Computed values

According to PBEsol, F at the Σ17 (530)[001] symmetric tilt grain boundary in bcc W (1.14 solute atoms per nm²) (remark: the same calculation in r2SCAN missed its lab check) has a segregation energy at the most stable site, relative to the most stable site in bulk W (negative = bound) of -2.83 eV.